Formula & Space group & Method & Hole effective density of states (Nv) at room temperature [cm⁻³] & VB1–VB2 splitting in the spin channel of the VBM [eV] & Magnitude of the VBM offset between spin channels [eV] \\
\hline
RbPuO$_{4}$ & P2$_{1}$/c & r²SCAN & 1.1e+21 & 0.00 & 0.01 \\
C$_{4}$H$_{12}$Cl$_{2}$CuN$_{20}$ & P4nc & r2SCAN+rVV10 & 3.6e+20 & 0.00 & 0.41 \\
Tl$_{2}$MnPa$_{2}$S$_{6}$ & C2/m & r2SCAN+rVV10 & 2.7e+20 & 0.20 & 1.56 \\
TlNpWO$_{6}$ & C2/m & r²SCAN & 1.5e+20 & 0.36 & 1.52 \\
CsBiVCl6 & P312 & r2SCAN+U+rVV10 & 7.4e+20 & 0.05 & 1.92 \\
Mn$_{5}$O$_{8}$ & C2/m & r2SCAN+U & 1.3e+20 & 0.30 & 0.14 \\
MgCrTi(PO4)3 & R3c & r2SCAN+U & 4.4e+20 & 0.00 & 0.72 \\
Na2CuNiF7 & Imma & r2SCAN+U & 2.9e+19 & 0.29 & 0.33 \\